DFT-r2SCAN gives orthorhombic intermetallic MgLa2Co2 [No. 65] (-1.2% uniaxial strain along [001]) a theoretical energy band gap of 0.00 eV.
B3LYP gives tetragonal In2AgAsS2 [No. 119] a theoretical energy band gap of 1.06 eV.
DFT-HSE06 gives C3Si [Imm2] a theoretical energy band gap of 0.00 eV.
DFT-HSE06 predicts that rhombohedral ruthenium copper oxide RuCuO3 [No. 148] (on the lattice of FeCuO3) (remark: doubtful: a missing or small moment may come from starting with too little spin, or none) has a theoretical energy band gap of 0.00 eV.
RS-DDH predicts that Mg3TeSe2 [Immm] (-2% biaxial strain in the (010) plane) has a theoretical energy band gap of 1.54 eV.
DD-r²SCANH gives orthorhombic C4H12Si [No. 62] (at 2 GPa) a theoretical energy band gap of 9.72 eV.
HSEsol gives hexagonal intermetallic Y3Pt2Au3 [No. 189] a theoretical energy band gap of 0.00 eV.
r²SCANh gives α-tetrathiafulvalene (C6H4S4) a theoretical energy band gap of 2.07 eV.
DFT-r2SCAN predicts that hexagonal CuBi3SiSe7 [No. 173] has a theoretical energy band gap of 1.27 eV.
vdW-DF3-opt2 gives hexagonal perovskite barium nickel trioxide a theoretical energy band gap of 1.12 eV.
DFT-HSE06 predicts that rhombohedral NbFeBiSrO6 [No. 146] (-0.75% biaxial strain in the (0001) plane) has a theoretical energy band gap of 2.43 eV.
HSEsol gives Cd5CrNi2O8 [P4/mmm] a theoretical energy band gap of 0.00 eV.
DFT-r2SCAN gives tetragonal lithium zinc gallium sulfide LiZn2GaS4 [No. 121] (-1.6% biaxial strain in the (100) plane) a theoretical energy band gap of 3.15 eV.
r²SCANh predicts that monoclinic rubidium silver gold sulfide RbAg2AuS2 [No. 15] has a theoretical energy band gap of 2.53 eV.
mTASK gives monoclinic orthophosphoric acid [No. 8] (at 4 GPa) a theoretical energy band gap of 9.39 eV.
HSEsol predicts that CaPtAl2 [Cmcm] has a theoretical energy band gap of 0.00 eV.